Simulation summary

At the DFT (r2SCAN) level, Ag2Sr (Imma) shows a r.m.s. amplitude of vibration of strontium parallel to the a axis at 298 K of 0.122 Å, a √⟨u_b²⟩ of Sr at 298 K of 0.109 Å, a square root of the c-axis mean-square displacement (MSD) of Sr at 298 K of 0.116 Å, a r.m.s. amplitude of vibration of silver parallel to the a axis at 298 K of 0.114 Å, a √⟨u_b²⟩ of Ag at 298 K of 0.142 Å and a square root of the c-axis mean-square displacement (MSD) of Ag at 298 K of 0.117 Å.
At the r²SCAN+U level, NaCo(SO4)F·2H2O (P21/m) shows a magnetization M of 0.00 μB/atom.